With HSE06 ΔSCF on r2SCAN+rVV10 geometries, we obtain for an F atom (bonded to C; F-C 1.31 Å; one of 2 alike) of intact adsorbed hexafluorobutadiene on bare MgO(100) (coverage 0.71 per nm²) (remark: not checked against measurements; at best metastable, as a reacted form is lower) a ΔEB(F 1s) relative to gas-phase C4F6, F bonded to C at 1.31 Å of -2.06 eV.
With HSE06 on r2SCAN geometries, we obtain for an O atom (bonded to 3 In and 1 Ga; 3.84 Å from the defect) at interstitial H (charge -1; as a hydroxyl; nearest metals In at 2.6 Å, In at 2.7 Å, In at 2.7 Å, In at 2.7 Å and In at 2.7 Å) in amorphous oxide with a metal composition of In:Ga:Zn = 4:1:1 (remark: such values missed their lab check; a learned potential made the glass; the structure isn't a minimum in HSE06; it may ionize in a larger cell; metals trap two of the electrons, and in HSE06 such forms are almost never as stable as charge +1) a C_Q (e²qQ/h) of ¹⁷O of 3.53 MHz.
Calculations on Zn impurity in Ti2N (P4_2/mnm) (chemical potentials bounded by the elemental phases or spontaneous vacancy formation, competing compounds not considered) with optB86b-vdW on r2SCAN geometries (remark: not checked against measurements) yield an equilibrium activation energy for diffusion by the interstitial mechanism, relative to its most stable site (Ti-rich limit) of 0.65 eV and an equilibrium activation energy for diffusion by the interstitial mechanism, relative to its most stable site (N-rich limit) of 2.80 eV.
With rev-vdW-DF2 on r2SCAN+rVV10 geometries, we obtain for one H2O molecule in amorphous Nb2O5 (at one cell's bottleneck, centred 1.68 Å from the nearest atom of the undisturbed glass, closest contact H to O 1.69 Å) (remark: not checked against measurements; a learned potential made the glass; bonds of the glass change; for the intact gas, which may also react with the glass; what the saddle joins is unconfirmed; the barrier is only a lower bound for its path; one of the path's saddles is unconfirmed, so the barrier may be too low; a lower path may be missing; counted from a lower form of the glass) a diffusion activation energy ED (maximum along the most favourable pathway through the glass, measured from the most stable site) of 1.74 eV.
Calculations on Li_Ga–V_N in wurtzite GaN (charge 0, spin 1/2, about Cs symmetry, nucleus: Ga with 4 N at 1.93 to 1.99 Å, 5.27 Å from the atom with the most spin, mean of 2 alike) with PBEsol on HSE06 geometries (remark: this charge is never the stable one; rough, as it's sensitive to the k-mesh; the isotropic part lacks core polarization) yield a ⁶⁹Ga isotropic hyperfine coupling of 34.5 MHz and an anisotropic part (A∥ − a_iso)/2 of the ⁶⁹Ga hyperfine interaction of 1.91 MHz.
Calculations on Ir migration by the interstitial mechanism in V2N (P-31m) with r2SCAN meta-GGA (remark: not checked against measurements) yield a barrier to migration parallel to the (001) plane of 2.72 eV, an upper-bound activation energy for migration in three dimensions of 3.33 eV and a highest saddle-point energy along the Ir diffusion path relative to bulk Ir of 7.34 eV.
With RPBE//r2SCAN+rVV10, we obtain for the etch step Br(g) → Br (on its neighbour Si), with the surface's Si-Si parted (the first reaction of Br• near the Si-Si dimer bond of (*Si)2(*SiF)SiF) on Si(100)(2×1)-F, one F atop each dimer atom (cell area 1.18 nm²) (remark: r2SCAN+rVV10 missed its lab check on barriers; a barrierless path may exist; a lower path may exist; another bond may react more easily; its electronic state is in doubt; other bonds change too; semilocal DFT tends to lower or remove radicals' barriers; the etchant has already bound at the start; the path was followed in a higher electronic state; the saddle may be that of another motion; without the halogen atom's spin-orbit coupling) an apparent activation barrier relative to the separated reactants of -0.60 eV.
Calculations on a V_O–H complex near the interface of Al2O3 with As-terminated In0.5Ga0.5As(001) (in amorphous Al2O3, 1.8 Å from interface 1, where the upper (001) face of In0.5Ga0.5As, terminated by As, meets Al2O3) with HISS (remark: one site in one model; a metastable level in HSE06; the same calculation in HSE06 missed its lab check) yield an ε(0/-1) − E_VBM, In0.5Ga0.5As of 0.54 eV.
Calculations on the etch step (*Ge)(*Si)GeCl2 + H(g) → (*Si)GeHCl2 + *Ge• (H• breaking the Ge-Ge back bond; once the site has reacted with 1 Cl2) on Si0.5Ge0.5(100)-(2×1):Cl (one Cl per dimer atom) (at a site with one Ge that starts bonded to Cl at 2.18, Cl at 2.27, Si at 2.44 and Ge at 2.52 Å, whose 2.52 Å bond breaks, 1.22 nm² cell) with r2SCAN+rVV10 (remark: includes the strain of a crowded layer; its k-points omit Γ, so the gap may be too wide; one random arrangement of the alloy) yield an E_HOMO (slab, before reaction, vs. vacuum) of -6.28 eV and a slab conduction band minimum (CBM) including surface states, relative to vacuum, before reaction of -4.85 eV.
With r2SCAN+rVV10, we obtain for the reaction O-H* + Co(iPr-amd)2 → O-Co(iPr-amd)* + HiPr-amd (first ligand exchange; iPr-amd = N,N'-diisopropylacetamidinato) on hydroxylated (0001) surface of α-Al2O3 with a bridging OH density of 15.3 nm⁻² (surface supercell of 1.37 nm²) (remark: crowded by its periodic images) a transition-state Bader charge of the reacting O atom of -1.52 e, a transition-state Bader charge of the reacting H atom of 0.57 e and a transition-state Bader charge of the reacting Co atom of 1.29 e.
With r2SCAN+rVV10, we obtain for the reaction Si-O + H2S → Si-SH + H-O of one molecule with one Si-O bond in Si2N2O glass (in the final state after cleaving one typical 1.64 Å bond of a 114° Si–O–Si bridge, attacked Si center with 1 O and 3 N ligands, leaving O linked to 2 Si) (remark: a learned potential made the glass; other bonds change too; the attacked bond doesn't fully break) a net Bader charge of the silicon atom under attack of 3.06 e, a QTAIM charge of the leaving O atom of -1.58 e, a QTAIM charge of the molecule's S atom of -0.68 e and a partial charge (Bader) on the transferred H of 0.68 e.
Calculations on an O atom (bonded to 4 Al at 1.83 to 1.98 Å; 2.4 Å from the defect's centre; 2.7 Å into the amorphous Al2O3 from the interface at the Ga face (0001) of Al0.25Ga0.75N) at an O vacancy with added F (charge +1; 0.8 Å into the amorphous Al2O3 from the interface at the Ga face (0001) of Al0.25Ga0.75N) in a stack of Al2O3 on Al0.25Ga0.75N(0001) with PBEsol ΔSCF on HSE06 geometries (remark: atoms' shifts narrowly missed their lab check; one small model of the interface; the glass has partly ordered) yield an EB − ⟨EB⟩ for O 1s (average taken inside the amorphous Al2O3 without the defect) of 1.28 eV, an initial-state contribution to the O 1s core-level shift relative to the mean line position inside defect-free amorphous Al2O3 of 1.20 eV and a final-state relaxation component of the oxygen 1s photoemission shift from the average line inside the amorphous Al2O3 before the defect is introduced of 0.08 eV.
With LAK on r2SCAN geometries, we obtain for an In atom (bonded to 6 O; to 5 O without the defect; 3.53 Å from the defect) at an O vacancy (charge 0; the missing O was bonded to 3 In and 1 Zn; nearest metals In at 1.8 Å, In at 2.0 Å, Zn at 2.5 Å, In at 2.7 Å and In at 3.5 Å) in amorphous In-Zn oxide (In:Zn = 1:3) (remark: such values missed their lab check, which had only other elements; a learned potential made the glass; it may ionize in a larger cell) an indium-115 quadrupolar coupling C_Q of -214 MHz.
Calculations on P_Si–O_i in 4H-SiC (polytype 4H, total charge Q = -1, local symmetry Cs) with HSE06 at r2SCAN's lattice yield a P–O bond length at the defect of 1.775 angstrom.
Calculations on Zn migration by the vacancy mechanism in TaN (P-62m) (on Ta's site, paired with a vacancy of Ta) with RPBE on r2SCAN geometries (remark: not checked against measurements; activation energies built on it missed their lab check) yield a barrier to migration parallel to the (001) plane of 3.53 eV, an upper-bound activation energy for migration in three dimensions of 4.55 eV and a highest transition-state energy among the impurity hops, referenced to the ground-state impurity–vacancy complex of 3.47 eV.
With transition-state theory on PBEsol with r2SCAN+rVV10's prefactor, we obtain for a single cobalt adatom at the B-type step edge, with its triangular microfacet, on magnesium (0001) (remark: the same calculation in r2SCAN+rVV10 missed its lab check on barriers; the adatom is metastable, as it's lower once it enters or rearranges the surface; only a scale, as the barrier is under 3 kT) a terrace hopping rate per path at 25 °C of 1.2e+11 s⁻¹, a terrace hopping rate per path at 100 °C of 2.1e+11 s⁻¹, a terrace hopping rate per path at 250 °C of 4.2e+11 s⁻¹ and a terrace hopping rate per path at 400 °C of 6.1e+11 s⁻¹.
Calculations on gaseous GeCl3(dmp) (name: trichloro(3-dimethylaminopropyl)germane) with binary-encounter-Bethe (BEB) theory on Hartree-Fock orbitals with an ωB97M-V threshold (remark: this method missed its lab check) yield a peak electron-impact TICS of 26.7 Å².
Calculations on an O atom (bonded to 4 In; 2.61 Å from the defect) at interstitial H (charge +1; as a hydroxyl; nearest metals In at 2.5 Å, In at 2.6 Å, In at 2.6 Å, In at 2.8 Å and In at 3.1 Å) in amorphous oxide with a metal composition of In:Ga:Zn = 10:1:1 with r2SCAN meta-GGA (remark: not checked against measurements; a learned potential made the glass; includes a lasting rearrangement of the glass; without the cell's charged background, about 0.2 eV higher per unit of positive charge; with the core hole its sign may differ) yield an initial-state O 1s binding energy relative to the average for oxygen in the defect-free film of 0.22 eV and an initial-state ΔBE(O 1s) vs. the same atom without the defect of -0.03 eV.
With r2SCAN meta-GGA, we obtain for an Mo atom dissolved interstitially in amorphous Y2O3 (net charge 0, mean of the cells) (remark: a learned potential made the glass; charge or spin leaves the guest in some cells) an atoms-in-molecules charge of Mo in the pre-migration state of 0.56 e, a total magnetization at the starting point of the migration path of 2 μ_B, a closest-atom distance from Mo at the starting site for migration of 2.05 angstrom and an elastic strain energy of the glass network at the start of migration of 0.00 eV.
With r2SCAN meta-GGA, we obtain for C_La in A-La2O3 (net magnetization 1 μB (q = 0), 0 μB (q = -1), metastable geometry for q = 0) (remark: it has rearranged away from the named sites; one charge is never the lowest (negative U); such energies were too low in their lab check) a photon energy of vertical emission on electron capture at charge 0, if radiative of 0.46 eV and a vertical defect-to-conduction-band transition energy, initial charge -1 of 3.90 eV.
With GGA-PBEsol, we obtain for a single Mo adatom at a close-packed step of Nb(110) (remark: the adatom is metastable, as it's lower once it enters or rearranges the surface) a distance to the nearest Nb atom at the step's foot of 2.40 angstrom, a Bader atomic charge at the step foot of -0.53 e and a magnitude of the Hirshfeld spin moment at the step's foot of 0.00 μ_B.
With r2SCAN+rVV10, we obtain for a free-standing (011) slab of nonpolar orthorhombic (Pbcn) HfO2 with 8 cation layers (Miller indices referred to a 4.9 × 5.7 × 5.2 Å cell, 3 H2O adsorbed per 38 Å² surface cell on each side) (remark: not checked against measurements; sensitive to the arrangement of H; the k-mesh can miss a band edge) an average ionization potential of the two surfaces of 6.59 eV, an EA (average of both surfaces) of 1.31 eV and a theoretical band gap (counting any surface states) of 5.28 eV.
Calculations on one Kr atom in methylated silica glass (SiCOH) with equal numbers of methyl groups and Si atoms (simulation cell Si22C22O33H66) (transition state with closest guest–host pair Kr···H at 2.71 Å, in one cell's bottleneck centred 1.68 Å from the nearest atom of the glass without the guest) with r2SCAN+rVV10 (remark: the glass is a bond-switching model; the gas only turns or shifts at the saddle; the top is approximate, as no saddle converged) yield a net Bader charge of the krypton atom of 0.01 e, a maximum displacement magnitude among the glass matrix atoms of 1.26 angstrom and a strain energy of the glass network of 0.47 eV.
With PBEsol on rescaled r2SCAN geometries, we obtain for a free-standing [100] NW (diameter 1.47 nm) of OsAl (Pm-3m) (Al19Os19 per period, 38 atoms in total) (remark: this method missed its lab check on elements' work functions) a work function Φ of 4.68 eV.
With rev-vdW-DF2, we obtain for inward diffusion of F at the Pd(111) surface (the most weakly bound atom of an adsorbed layer of 10.1 F atoms/nm² (6 per cell), with the others left on the surface, from its most stable site on the surface to that up to 2.15 Å deep) (remark: not checked against measurements; metastable, as a structure with a displaced host atom lies lower; the saddle leads to a state with a displaced host atom; not the effective barrier, as the route passes a lower minimum that would trap the atom) an ETS − EIS without zero-point energy of 0.54 eV.
With r2SCAN meta-GGA, we obtain for an H atom (neighbours Ga at 1.53 Å (which has 3 O); nearest O at 2.54 and 2.67 Å) at an O vacancy with two H 2.1 and 4.1 Å away (charge +2; as one H on metal and a hydroxyl; the missing O was bonded to 1 In and 2 Ga; the metals nearest to the vacant site are Ga at 2.4 Å, In at 2.5 Å, Ga at 2.6 Å, In at 3.2 Å and In at 3.3 Å) in amorphous In-Ga-Zn oxide (In:Ga:Zn = 3:2:1) (remark: such values missed their lab check, which had only other elements; a learned potential made the glass) a nuclear quadrupole coupling constant C_Q of ²H of 0.090 MHz and an EFG tensor asymmetry of 0.02.
With HSE06+rVV10 on r2SCAN+rVV10 geometries, we obtain for isolated Co atom on free-standing monolayer octahedral (1T) PtSe2 with one Pt site vacant (remark: not checked against measurements; the top is a crossing of two electronic states; a trap on the path costs more to leave; from below, a trap on the path costs more to leave; leaving the opening costs more; this method shows no barrier at that structure) a through-layer migration barrier for an atom landing on the upper face, relative to its landing site of -0.04 eV.
Calculations on a Ga atom (bonded to 4 O; 3.42 Å from the defect) at an O vacancy holding two H (charge +2; as one H on metal and a hydroxyl; the missing O was bonded to 2 Ga and 2 Zn; nearest metals Zn at 1.5 Å, Ga at 1.9 Å, Zn at 2.2 Å, Ga at 2.3 Å and Ga at 3.3 Å) in amorphous In-Ga-Zn oxide (In:Ga:Zn = 1:3:2) with r2SCAN meta-GGA (remark: such values missed their lab check; a learned potential made the glass) yield a ⁷¹Ga C_Q of 14.4 MHz and an EFG tensor asymmetry of 0.25.
With transition-state theory on r2SCAN+rVV10 with RPBE's prefactor, we obtain for a single Ir adatom at an A step (with a square microfacet) of Ni(111) (remark: this method missed its lab check on barriers; only a scale, as the barrier is under 3 kT) a terrace hopping rate per path at 25 °C of 3.2e+11 s⁻¹, a terrace hopping rate per path at 100 °C of 4.6e+11 s⁻¹, a terrace hopping rate per path at 250 °C of 6.9e+11 s⁻¹ and a terrace hopping rate per path at 400 °C of 8.6e+11 s⁻¹.
With r2SCAN meta-GGA, we obtain for a Zn atom (bonded to 4 O; to 5 O without the defect; 2.52 Å from the defect) at interstitial H (charge -1; as a hydroxyl; nearest metals Zn at 2.0 Å, Zn at 2.3 Å, Zn at 2.5 Å, Zn at 2.5 Å and Zn at 2.8 Å) in amorphous In-Zn mixed oxide with a molar In-to-Zn ratio of 1:5 (remark: not checked against measurements; a learned potential made the glass; it may ionize in a larger cell; metals trap two of the electrons, and in HSE06 such forms are almost never as stable as charge +1; without the cell's charged background, about 0.2 eV higher per unit of positive charge; with the core hole its sign may differ) an initial-state Zn 1s binding energy relative to the average for zinc in the defect-free film of 0.14 eV and an initial-state ΔBE(Zn 1s) vs. the same atom without the defect of -0.14 eV.
Calculations on the band of the Hf-O stretch of OH bonded to Hf (the 3rd highest in wavenumber of 3 such; one mode per cell) at the reacting site after the step O-Hf(C5H5)(OH)2* + H2O → O-Hf(OH)3* + CpH (earlier: HfCp(NMe2)3 binds at O-H and loses NMe2 as HNMe2, then H2O replaces the grafted group's NMe2 with OH, releasing HNMe2 (twice)) on α-cristobalite SiO2(101) with 4.9 single silanols per nm² (1.6 nm² cell) with GGA-PBEsol (remark: not checked against measurements; the product may have lower forms; less sure, as it couples to atoms that were held) yield a per-cell infrared absorption intensity for light polarized normal to the surface of 0.4 km/mol.
With r2SCAN meta-GGA, we obtain for nitrogen on the oxygen site near the interface of a-HfO2 on a-InGa3Zn2O8 (0.6 Å into the amorphous InGa3Zn2O8 from interface 1, at a site bonded to 1 Ga + 1 Hf + 1 Zn, Fermi level at the VBM of amorphous InGa3Zn2O8, against N2 molecules and O2 molecules) (remark: one site in one model; includes a wider rearrangement of the stack; not converged with the cell's size; not checked against measurements) a formation energy for a defect charge of +4 of -1.76 eV, a formation energy for a defect charge of +3 of -0.62 eV, a formation energy for a defect charge of +2 of 0.75 eV and a formation energy for a defect charge of +1 of 2.61 eV.